| Compound | Space group | System | experiment | Theory | Result |
|---|---|---|---|---|---|
| tetragonal Fe3CoCaNa3O8 | P-4 | - | - | r²SCAN | crystal density 3.59 g/cc; energy above the convex hull of competing phases 58 meV per atom; crystal binding energy relative to isolated atoms 4.77 eV per atom |
| tetragonal LiCs2SbS4 | I-42m | - | - | r2SCAN+rVV10 | crystal density 3.66 g/cc; crystal binding energy relative to isolated atoms 3.32 eV per atom |
| tetragonal Li2NaBN2 | P-421m | - | - | r²SCAN | crystal density 1.90 g/cc; energy above the convex hull of competing phases 40 meV per atom; crystal binding energy relative to isolated atoms 4.17 eV per atom |
| ZrPtZn2 | Fm-3m | - | - | r²SCAN | crystal density 11.11 g/cc; energy above the convex hull of competing phases 114 meV per atom; crystal binding energy relative to isolated atoms 4.17 eV per atom; D(EF) 0.32 per eV per atom |
| orthorhombic AgYbSb | Pnma | - | - | PBE | crystal density 9.00 g/cc; energy above the convex hull of competing phases -41 meV per atom; crystal binding energy relative to isolated atoms 2.96 eV per atom; D(EF) 0.39 per eV per atom |
| tetragonal LaKO2 | I41/amd | - | LaKO2 (α-NaFeO2 type, R-3m): density 4.68 g/cm³ (powder, directly measured, not X-ray density) | r²SCAN | crystal density 4.82 g/cc; energy above the convex hull of competing phases 80 meV per atom; crystal binding energy relative to isolated atoms 5.40 eV per atom |
| cubic barium zirconate | Pm-3m | - | density 6.232 g/cm³ (perovskite type, X-ray cell volume) | r²SCAN | crystal density 6.18 g/cc; energy above the convex hull of competing phases -52 meV per atom; crystal binding energy relative to isolated atoms 6.85 eV per atom |
| orthorhombic Pd2Ni5Y12 | Imm2 | - | - | r²SCAN | crystal density 5.76 g/cc; crystal binding energy relative to isolated atoms 4.61 eV per atom; D(EF) 0.95 per eV per atom |
| trigonal AuK2As | P3121 | - | - | r²SCAN | crystal density 4.47 g/cc; crystal binding energy relative to isolated atoms 2.59 eV per atom |
| tetragonal TiK2At2I4 | P4/mnc | - | - | r2SCAN+rVV10 | crystal density 4.95 g/cc; energy above the convex hull of competing phases 9 meV per atom |
| monoclinic Ta7Mg2H11 | Cm | - | - | r²SCAN | crystal density 11.60 g/cc; energy above the convex hull of competing phases 24 meV per atom; crystal binding energy relative to isolated atoms 4.44 eV per atom; D(EF) 0.17 per eV per atom |
| tetragonal Th5Pb2O12 | I4/mmm | - | - | PBEsol | crystal density 9.93 g/cc |
| orthorhombic MoVS2Br2 | Imm2 | - | - | r2SCAN+D4 | crystal density 5.01 g/cc; energy above the convex hull of competing phases 89 meV per atom |
| orthorhombic Ni5CeSi3 | Cmcm | - | - | PBE | crystal density 6.84 g/cc; energy above the convex hull of competing phases -1 meV per atom; crystal binding energy relative to isolated atoms 5.32 eV per atom; D(EF) 1.14 per eV per atom |
| C15 NpFe2 | Fd-3m | - | - | PBE | crystal density 13.35 g/cc; energy above the convex hull of competing phases 8 meV per atom; crystal binding energy relative to isolated atoms 4.99 eV per atom; D(EF) 2.44 per eV per atom |
| orthorhombic Hg4SO4 | Fddd | no spin | - | r²SCAN | crystal density 8.32 g/cc; crystal binding energy relative to isolated atoms 2.48 eV per atom; D(EF) 0.13 per eV per atom |